DFT results

r²SCAN run on YAg2ScO4 [P-31m, #162] finished: formation energy = -2.47 eV/atom
r²SCAN run on NiInGe [P21/m, #11] finished: formation energy = -0.10 eV/atom
r²SCAN run on YMo2N3 [Immm, #71] finished: formation energy = -0.92 eV/atom
r²SCAN+rVV10 run on CaMoO3 [Imma, #74] finished: formation energy = -2.65 eV/atom [expt.: CaMoO3 (Pnma): formation enthalpy = -296 kcal/mol (298 K)]
r²SCAN+U run on VP2O6 [C2/c, #15] finished: formation energy = -2.44 eV/atom
r²SCAN+U run on Co2CrOsO6 [R-3] finished: formation energy = -1.50 eV/atom
r²SCAN+rVV10 run on HgNiSe2 [P1, #1] finished: formation energy = -0.29 eV/atom
r²SCAN run on CoZn2Si [P42/mnm, #136] finished: formation energy = -0.05 eV/atom
r²SCAN run on NaHgAs [Pnma, #62] finished: formation energy = -0.33 eV/atom
r²SCAN run on SrAgTiNbO6 [I-4, #82] finished: formation energy = -2.75 eV/atom
r²SCAN+U run on Mg2VO3 [P21/m] finished: formation energy = -2.74 eV/atom
r²SCAN run on CoRu3 [P-3m1] finished: formation energy = 0.06 eV/atom
r²SCAN run on Al3Si [C2/m, #12], NSP calculation finished: formation energy = 0.09 eV/atom
r²SCAN run on LaYTiO5 [P21/c] finished: formation energy = -3.63 eV/atom
r²SCAN+rVV10 run on La(ClO2)(SO4) [C2/m, #12], NSP calculation finished: formation energy = -1.78 eV/atom
revTPSS run on WFe2CoP2 [Pmn21] finished: formation energy = -0.50 eV/atom
r²SCAN run on U3N5 [R-3m, #166] finished: formation energy = -1.61 eV/atom
r²SCAN run on La2ScN3 [Pnma, #62] finished: formation energy = -1.66 eV/atom
optB86b-vdW run on CuTe2F [P21/c, #14] finished: formation energy = -0.57 eV/atom
r²SCAN+U+rVV10 run on FeSbO3 [R3m] finished: formation energy = -1.52 eV/atom
r²SCAN run on ZrMn4Si2 [P42/mnm, #136] finished: formation energy = -0.45 eV/atom
r²SCAN+rVV10 run on PNSe [R3m, #160], NSP calculation finished: formation energy = -0.16 eV/atom
r²SCAN+rVV10 run on GaSn3As5 [P21] finished: formation energy = -0.13 eV/atom
r²SCAN run on CaMg3S4 [I-42m, #121] finished: formation energy = -1.75 eV/atom